{"compound": "Ba3BiO3Cl3", "space_group": "Pnma", "method": "r²SCAN+rVV10", "phonon cut-off frequency ν_max [cm⁻¹]": 616, "phonon band centre [cm⁻¹]": 189, "equivalent Debye temperature for the first phonon frequency moment [K]": 362, "width of the largest phonon bandgap [cm⁻¹]": 105, "ZPE [meV atom⁻¹]": 35.1, "specific heat at constant volume at 298 K [J g⁻¹ K⁻¹]": 0.292}
{"compound": "trigonal Ba3 O9 Ti1 Zr2", "space_group": "P-3m1, #164", "method": "r²SCAN", "cell volume per atom [Å³ per atom]": 14}
{"compound": "orthorhombic Ag1 Cs1 Te3 U1", "space_group": "Cmcm, #63", "system": "T/K = 300", "method": "r²SCAN+rVV10", "median MFP of heat-carrying phonons [nm]": 18, "median group velocity v_g of the heat carriers [km/s]": 1.3, "median phonon scattering time for heat-carrying modes [ps]": 15}
{"compound": "trigonal Fe1 O6 Pt2", "space_group": "P-31m, #162", "system": "T/K = 600", "method": "r²SCAN", "remark": "metallic, and in good metals electrons carry most of the heat; the lattice part leaves out scattering by electrons, so may be too high", "a-axis phonon thermal conductivity κ_ph [W/mK]": 5.3, "κ_L,b [W/mK]": 5.3, "c-axis phonon thermal conductivity k_ph [W/mK]": 3.1}